Simulation summary

| crystal | symmetry | system | theory | IP [eV] |
|---|---|---|---|---|
| (010) TlSbSn$_{2}$O$_{6}$ surface | Amm2 | 5.8-Å-thick slab | optB88-vdW | 5.64 |